At the rev-vdW-DF2 level, the band of the rock of CH3 bonded to Ga (the lower in wavenumber of 2 such; 2 modes per cell) at the reacting site after the step Hf-O-H* + GaMe3 → Hf-O-GaMe2* + CH4 (earlier: HfCl4 binds at O-H and loses Cl as HCl, then H2O replaces the grafted group's Cl with OH, releasing HCl (three times)) on hydroxylated (101) face of α-cristobalite SiO2 with 4.9 OH nm⁻² present as single silanols (simulation cell of 1.6 nm²) (remark: such values missed their lab check in r2SCAN+rVV10; the product may have lower forms) shows a harmonic wavenumber (intensity-weighted mean) of 685 cm-1.